DFT results

cubic ordered Cd0.25Zn0.75S (P-43m) was studied in r²SCAN+rVV10, where its mass per unit volume equals 4.39 g/cc, its energy above the convex hull of competing phases equals 17 meV atom⁻¹ and its cohesive energy equals 3.23 eV/atom. orthorhombic Cr1 Rh5 (Cmmm) was studied in r2SCAN meta-GGA, where its mass per unit volume equals 11.52 g/cc, its energy above the convex hull of competing phases equals 1 meV atom⁻¹, its cohesive energy equals 5.22 eV/atom and its DOS at the Fermi level equals 0.97 per eV per atom. orthorhombic Cs1 I3 Sn1 (Pnma) was studied in r2SCAN meta-GGA, where its mass per unit volume equals 4.61 g/cc, its energy above the convex hull of competing phases equals -18 meV atom⁻¹ and its cohesive energy equals 2.60 eV/atom. LiCa4Ni (C2/c) was studied in r²SCAN+rVV10, where its mass per unit volume equals 2.00 g/cc, its energy above the convex hull of competing phases equals 65 meV atom⁻¹, its cohesive energy equals 2.54 eV/atom and its DOS at the Fermi level equals 0.68 per eV per atom. hexagonal Ca1 Ni1 O3 (P6322) was studied in r²SCAN+U, where its mass per unit volume equals 4.00 g/cc and its energy above the convex hull of competing phases equals 11 meV atom⁻¹. triclinic Mo1 Pt7 S8 Sn8 (P1) was studied in r2SCAN meta-GGA, where its mass per unit volume equals 9.37 g/cc, its energy above the convex hull of competing phases equals 113 meV atom⁻¹ and its cohesive energy equals 4.53 eV/atom. tetragonal Al8 Ho2 Ni1 (P4/mmm) was studied in r2SCAN meta-GGA, where its mass per unit volume equals 5.17 g/cc, its energy above the convex hull of competing phases equals 19 meV atom⁻¹ and its DOS at the Fermi level equals 0.26 per eV per atom. Within r²SCAN+rVV10, trigonal In2 Pt2 Sc1 (P-3m1) is found to have a mass per unit volume of 11.16 g/cc, an energy above the convex hull of competing phases of -6 meV atom⁻¹, a cohesive energy of 5.25 eV/atom and a DOS at the Fermi level of 0.27 per eV per atom. Within r2SCAN meta-GGA, orthorhombic Cu2 Ga3 Nb2 (Cmcm) is found to have a mass per unit volume of 8.35 g/cc, a cohesive energy of 4.40 eV/atom and a DOS at the Fermi level of 0.401 per eV per atom. Within r²SCAN+U, monoclinic F32 Lu1 Ni4 Y7 (Cm) is found to have a mass per unit volume of 4.79 g/cc and an energy above the convex hull of competing phases of 49 meV atom⁻¹. Within r²SCAN+U, tetragonal Cs2 O13 V5 (I4mm) is found to have a mass per unit volume of 3.38 g/cc and an energy above the convex hull of competing phases of -2 meV atom⁻¹. When it is measured, the density is 3.39 g/cm³ (tetragonal). cubic Ni7 O8 (Fm-3m) was studied in r²SCAN+U+rVV10, where its mass per unit volume equals 6.33 g/cc and its energy above the convex hull of competing phases equals -8 meV atom⁻¹. Within r2SCAN meta-GGA, monoclinic K1 O2 Sb1 (C2/c) is found to have a mass per unit volume of 4.25 g/cc, an energy above the convex hull of competing phases of -37 meV atom⁻¹ and a cohesive energy of 3.92 eV/atom. orthorhombic Cs1 Hg1 Te1 (Immm) was studied in r2SCAN meta-GGA, where its mass per unit volume equals 6.07 g/cc, its energy above the convex hull of competing phases equals 19 meV atom⁻¹ and its cohesive energy equals 1.92 eV/atom. tetragonal Ag1 Cu2 P1 Se4 (I-42m) was studied in r2SCAN meta-GGA, where its mass per unit volume equals 5.55 g/cc, its energy above the convex hull of competing phases equals 0 meV atom⁻¹ and its cohesive energy equals 3.21 eV/atom. Fe2Co2Al (R-3m) was studied in r2SCAN meta-GGA, where its mass per unit volume equals 7.45 g/cc, its energy above the convex hull of competing phases equals 16 meV atom⁻¹, its cohesive energy equals 4.77 eV/atom and its DOS at the Fermi level equals 0.34 per eV per atom. tetragonal As8 Ba8 F8 Na1 Zn7 (I-4m2) was studied in r²SCANh, where its mass per unit volume equals 5.55 g/cc and its energy above the convex hull of competing phases equals 26 meV atom⁻¹. cubic Cr1 S32 Y16 Zn7 (P-43m) was studied in r²SCANh, where its mass per unit volume equals 3.70 g/cc and its energy above the convex hull of competing phases equals 65 meV atom⁻¹. Within r2SCAN meta-GGA, orthorhombic B3 Mn1 Ta1 (Cmcm) (nonmagnetic calculation) is found to have a mass per unit volume of 10.24 g/cc, a cohesive energy of 6.48 eV/atom and a DOS at the Fermi level of 0.361 per eV per atom. triclinic La2 Mn6 O24 Rh7 W1 (P-1) was studied in HSE06 hybrid DFT, where its mass per unit volume equals 7.35 g/cc and its energy above the convex hull of competing phases equals 91 meV atom⁻¹. rhombohedral As2 Ge1 Te4 (R3m) was studied in r²SCAN+rVV10, where its mass per unit volume equals 6.26 g/cc, its energy above the convex hull of competing phases equals 14 meV atom⁻¹, its cohesive energy equals 2.90 eV/atom and its DOS at the Fermi level equals 0.02 per eV per atom. Experiment gives As2 Ge1 Te4 (trigonal, R-3m) a density of 6.26 g/cm³ (X-ray density). Within r²SCAN+U, trigonal FePO4 is found to have a mass per unit volume of 3.02 g/cc and an energy above the convex hull of competing phases of 16 meV atom⁻¹. Measurements on FePO4 (P3121) find a density of 3.02 g/cm³ (α, trigonal). Within r2SCAN meta-GGA, cubic P1 S3 Sc4 (Pm-3m) is found to have a mass per unit volume of 3.56 g/cc, an energy above the convex hull of competing phases of 5 meV atom⁻¹, a cohesive energy of 5.59 eV/atom and a DOS at the Fermi level of 0.45 per eV per atom. Within r2SCAN meta-GGA, CaMgTi2O6 (R3) is found to have a mass per unit volume of 3.84 g/cc, an energy above the convex hull of competing phases of 33 meV atom⁻¹ and a cohesive energy of 6.33 eV/atom.